Simulation summary

DFT-HSE06 run on aluminum nitride, (Ca_Al–B_Al) defect complex, lowest-energy configuration for each charge state (remark: not checked against measurements) finished: hydrostatic strain-induced shift in formation energy for charge state q = +1 at ΔV/V = -1.5%, with EF at the valence band maximum = 164 meV, hydrostatic strain-induced shift in formation energy for charge state q = +1 at ΔV/V = +1.5%, with EF at the valence band maximum = -166 meV, E_form(ε_biax = -2%) − E_form(ε_biax = 0), (001) plane, q = +1, EF = EV = 211 meV, E_form(ε_biax = +2%) − E_form(ε_biax = 0), (001) plane, q = +1, EF = EV = -302 meV, strain-induced shift in formation energy for the lowest-energy defect orientation, uniaxial stress along [100], -1% strain, q = +1, EF = E_VBM = -50 meV, strain-induced shift in formation energy for the lowest-energy defect orientation, uniaxial stress along [100], +1% strain, q = +1, EF = E_VBM = -96 meV
DFT-HSE06 run on HZO (No. 7), (W_Hf–Al_Zr) defect complex, alloy with ordered site occupancies, energetically preferred defect structure taken separately for each charge (remark: the supercell may bias an open shell's anisotropy; not checked against measurements) finished: hydrostatic strain-induced shift in formation energy for charge state q = -1 at ΔV/V = -1.5%, with EF at the valence band maximum = -105 meV, hydrostatic strain-induced shift in formation energy for charge state q = -1 at ΔV/V = +1.5%, with EF at the valence band maximum = 92 meV, E_form(ε_biax = -2%) − E_form(ε_biax = 0), (001) plane, q = -1, EF = EV = -274 meV, E_form(ε_biax = +2%) − E_form(ε_biax = 0), (001) plane, q = -1, EF = EV = 111 meV, ΔE^f (q = -1, EF = Ev, σ ∥ [100], ε = -1%) = -28 meV, ΔE^f (q = -1, EF = Ev, σ ∥ [100], ε = +1%) = 7 meV
DFT-HSE06 run on diamond cubic Si (Fd-3m), S on Si's site next to S on Si's site, in its lowest form at each charge finished: ΔE^f (q = 0, hydrostatic, ΔV/V0 = -1.5%) = -23 meV, ΔE^f (q = 0, hydrostatic, ΔV/V0 = +1.5%) = 17 meV, ΔEf at -2% biaxial strain in the (001) plane, lowest-energy defect orientation, q = 0 = -165 meV, ΔE_form (-1% strain, uniaxial stress ∥ [110], q = 0, most stable orientation) = -63 meV, ΔE_form (+1% strain, uniaxial stress ∥ [110], q = 0, most stable orientation) = -24 meV
DFT-HSE06 run on α-alumina (No. 167), (Zr_Al–La_Al) defect complex, lowest-energy configuration for each charge state (remark: not checked against measurements) finished: hydrostatic strain-induced shift in formation energy for charge state q = +1 at ΔV/V = -1.5%, with EF at the valence band maximum = 700 meV, hydrostatic strain-induced shift in formation energy for charge state q = +1 at ΔV/V = +1.5%, with EF at the valence band maximum = -679 meV, E_form(ε_biax = -2%) − E_form(ε_biax = 0), (001) plane, q = +1, EF = EV = 1939 meV, E_form(ε_biax = +2%) − E_form(ε_biax = 0), (001) plane, q = +1, EF = EV = -1582 meV, strain-induced shift in formation energy for the lowest-energy defect orientation, uniaxial stress along [100], -1% strain, q = +1, EF = E_VBM = 331 meV, strain-induced shift in formation energy for the lowest-energy defect orientation, uniaxial stress along [100], +1% strain, q = +1, EF = E_VBM = -286 meV
DFT-HSE06 run on low quartz (silica), (K_i–C_Si) defect complex, lowest-energy configuration for each charge state (remark: the supercell may bias an open shell's anisotropy; not checked against measurements) finished: ΔE^f (q = 0, hydrostatic, ΔV/V0 = -1.5%) = 89 meV, ΔE^f (q = 0, hydrostatic, ΔV/V0 = +1.5%) = -74 meV, formation enthalpy change of the defect in charge state 0 with -2% equibiaxial strain in the (001) plane = 331 meV, formation enthalpy change of the defect in charge state 0 with +2% equibiaxial strain in the (001) plane = -226 meV, ΔE_form (-1% strain, uniaxial stress ∥ [100], q = 0, most stable orientation) = 64 meV, ΔE_form (+1% strain, uniaxial stress ∥ [100], q = 0, most stable orientation) = -80 meV
DFT-HSE06 run on zinc oxide, (Zn_i–N_O) defect complex, lowest-energy configuration for each charge state (remark: not checked against measurements) finished: hydrostatic strain-induced shift in formation energy for charge state q = +2 at ΔV/V = -1.5%, with EF at the valence band maximum = 229 meV, hydrostatic strain-induced shift in formation energy for charge state q = +2 at ΔV/V = +1.5%, with EF at the valence band maximum = -234 meV, E_form(ε_biax = -2%) − E_form(ε_biax = 0), (001) plane, q = +2, EF = EV = 390 meV, E_form(ε_biax = +2%) − E_form(ε_biax = 0), (001) plane, q = +2, EF = EV = -437 meV, strain-induced shift in formation energy for the lowest-energy defect orientation, uniaxial stress along [100], -1% strain, q = +2, EF = E_VBM = 81 meV, strain-induced shift in formation energy for the lowest-energy defect orientation, uniaxial stress along [100], +1% strain, q = +2, EF = E_VBM = -43 meV
DFT-HSE06 run on baddeleyite-type hafnium oxide, (H_i–La_Hf) defect complex, lowest-energy configuration for each charge state (remark: the supercell may bias an open shell's anisotropy; not checked against measurements) finished: hydrostatic strain-induced shift in formation energy for charge state q = +1 at ΔV/V = -1.5%, with EF at the valence band maximum = 251 meV, hydrostatic strain-induced shift in formation energy for charge state q = +1 at ΔV/V = +1.5%, with EF at the valence band maximum = -298 meV, E_form(ε_biax = -2%) − E_form(ε_biax = 0), (001) plane, q = +1, EF = EV = 448 meV, E_form(ε_biax = +2%) − E_form(ε_biax = 0), (001) plane, q = +1, EF = EV = -498 meV, ΔE^f (q = +1, EF = Ev, σ ∥ [100], ε = -1%) = 15 meV, ΔE^f (q = +1, EF = Ev, σ ∥ [100], ε = +1%) = -31 meV
DFT-HSE06 run on rutile SnO2 (P42/mnm), Ga on Sn's site next to Ga on Sn's site, in its lowest form at each charge (remark: the supercell may bias an open shell's anisotropy; not checked against measurements) finished: hydrostatic strain-induced shift in formation energy for charge state q = -1 at ΔV/V = -1.5%, with EF at the valence band maximum = -144 meV, hydrostatic strain-induced shift in formation energy for charge state q = -1 at ΔV/V = +1.5%, with EF at the valence band maximum = 129 meV, E_form(ε_biax = -2%) − E_form(ε_biax = 0), (001) plane, q = -1, EF = EV = -161 meV, E_form(ε_biax = +2%) − E_form(ε_biax = 0), (001) plane, q = -1, EF = EV = 73 meV, ΔE^f (q = -1, EF = Ev, σ ∥ [100], ε = -1%) = -11 meV, ΔE^f (q = -1, EF = Ev, σ ∥ [100], ε = +1%) = 14 meV
DFT-HSE06 run on diamond-cubic Ge (Fd-3m), Re on Ge's site, in its lowest form at each charge finished: hydrostatic strain-induced shift in formation energy for charge state q = -1 at ΔV/V = -1.5%, with EF at the valence band maximum = -2 meV, hydrostatic strain-induced shift in formation energy for charge state q = -1 at ΔV/V = +1.5%, with EF at the valence band maximum = 3 meV, change in defect formation energy at -2% biaxial strain in the (001) plane, most favorable orientation, charge state -1, Fermi level at the VBM = -117 meV, change in defect formation energy at +2% biaxial strain in the (001) plane, most favorable orientation, charge state -1, Fermi level at the VBM = -180 meV, strain-induced shift in formation energy for the lowest-energy defect orientation, uniaxial stress along [110], -1% strain, q = -1, EF = E_VBM = -71 meV, strain-induced shift in formation energy for the lowest-energy defect orientation, uniaxial stress along [110], +1% strain, q = -1, EF = E_VBM = -44 meV